Calculated properties

rutile SnO₂, Ir atom occupying a Sn lattice site (Ir_Sn), charge +2, spin 1/2, about D2h symmetry, nucleus: Sn with 6 O at 2.05 to 2.12 Å, 3.22 Å from the atom with the most spin, mean of 2 alike by r²SCAN on HSE06 geometries (remark: the isotropic part lacks core polarization) → isotropic ¹¹⁹Sn hyperfine coupling constant A_iso 107 MHz, axial component b of the tin-119 hyperfine tensor (A∥ = A_iso + 2b) -1.22 MHz